Computed values

Formula	Case	Method	Remark	Infrared intensity (per cell, field normal to the surface) [km/mol]
otherwise H-covered Si(001)-2×1	band of the Ge-Si stretch of SiH3 bonded to Ge (mixed with the motion of the slab's own bonds; one mode per cell) at the reacting site after the step Si2H6(g) → SiH3* + SiH3* (at the two atoms of one dimer (bare Si and bare Ge)), 2.4 nm² cell	rev-vdW-DF2	not checked against measurements; the product may have lower forms	0.0